Calculated properties

When a parallel bilayer of Bi2SeTe2 with its upper layer shifted 5/6 of the cell's long diagonal from AbCaB BcAbC stacking (sites lettered from the bottom, anions in capitals, AbCaB CaBcA is at 1/3) is calculated with r2SCAN+rVV10 (remark: not checked against measurements), the energy relative to AbCaB CaBcA stacking is 79.91 meV per unit cell and the interlayer spacing between the facing atomic planes is 3.694 Å.